MgCdSi2As2P2 (P-4), 2:2 superlattice / LDA / hole mass (harmonic mean over directions): 0.270 m_e
BaCaNCl (R3m) / GGA-PBE (remark: doubtful) / hole mass (harmonic mean over directions): 4.891 m_e
In3GaTe2S2 (P3m1) / LDA / hole mass (harmonic mean over directions): 0.250 m_e
Ba2TeSe (P4/mmm), 1 + 1 superlattice / GGA-PBEsol / hole mass (harmonic mean over directions): 0.367 m_e
InAlPAs (Pm) / LDA / hole mass (harmonic mean over directions): 0.174 m_e
HgPbMg2Se4 (P3m1), 1:1 superlattice / GGA-PBEsol (remark: doubtful) / hole mass (harmonic mean over directions): 0.269 m_e
Mg2PI (R3m) / GGA-PBEsol (remark: doubtful) / hole mass (harmonic mean over directions): 0.423 m_e
NaLaTiSnO6 (P4mm), 1:1 superlattice / LDA (remark: doubtful) / hole mass (harmonic mean over directions): 1.711 m_e
cubic perovskite MgRbF3 (Pm-3m) / GGA-PBE (remark: doubtful) / hole mass (harmonic mean over directions): 2.646 m_e
Ag2AlInTe4 (P222_1), 2:2 superlattice / LDA / hole mass (harmonic mean over directions): 0.138 m_e
ThNBr (P4/nmm) / r2SCAN+SOC (remark: doubtful) / hole mass (harmonic mean over directions): 1.034 m_e
Cs2IBr (P4/mmm), 1:1 superlattice / LDA / hole mass (harmonic mean over directions): 0.738 m_e
CdHgS2 (Pca2_1), 2:2 superlattice / r²SCAN / hole mass (harmonic mean over directions): 0.239 m_e
lithium tetraselenophosphate (I-42m) / GGA-PBE / hole mass (harmonic mean over directions): 1.035 m_e
tetragonal BaO2 (I4/mmm) / GGA-PBE / hole mass (harmonic mean over directions): 3.051 m_e / shear modulus (Hill average): 34.75 GPa / Young's modulus (Hill average): 88.97 GPa / elastic constant C11: 126.5 GPa / elastic constant C12: 55.75 GPa / elastic constant C13: 35.29 GPa
SnHfO4 (Cmmm) / mBJ / hole mass (harmonic mean over directions): 1.998 m_e
NaLiBi2Te4 (I-4m2), 1:1 superlattice / r²SCAN (remark: doubtful) / hole mass (harmonic mean over directions): 0.615 m_e
K4BrClI2 (Cm), 1:1 superlattice / LDA / hole mass (harmonic mean over directions): 0.977 m_e
KGeSb (P6_3mc) / r²SCAN / hole mass (harmonic mean over directions): 0.288 m_e / shear modulus (Hill average): 18.70 GPa / Young's modulus (Hill average): 46.13 GPa / elastic constant C11: 61.62 GPa / elastic constant C12: 17.64 GPa / elastic constant C13: 14.71 GPa
CdMgZn2S4 (P3m1) / GGA-PBEsol / hole mass (harmonic mean over directions): 0.513 m_e
W4S4Se3Te (Pm) / rev-vdW-DF2 / hole mass (harmonic mean over directions): 0.868 m_e
La2ScAlO6 (P4/mmm), 1:1 superlattice / r²SCAN / hole mass (harmonic mean over directions): 0.775 m_e
rock-salt cesium chloride (Fm-3m) / GGA-PBE (remark: doubtful) / hole mass (harmonic mean over directions): 2.250 m_e
AgAlSeS (I2_12_12_1), 1:1 superlattice / PBEsol+D3 (remark: doubtful) / hole mass (harmonic mean over directions): 0.523 m_e